DFT results

| Compound | Space group | System | Functional | Remark | Result |
|---|---|---|---|---|---|
| Ga2AlInAs3Sb | Pmm2 | -4.5% biaxial strain in the (010) plane, other dimensions held | PBEsol | doubtful | ΔE vs. the undeformed cell 52.08 meV/atom |
| CsBiRe2O8 | P-3m1 | -1.5% biaxial strain in the (0001) plane | PET-OMAD-S (machine-learned potential) | - | ΔE vs. the undeformed cell 0.891 meV/atom; average in-plane stress (σxx + σyy)/2 (tensile > 0) -0.445 GPa |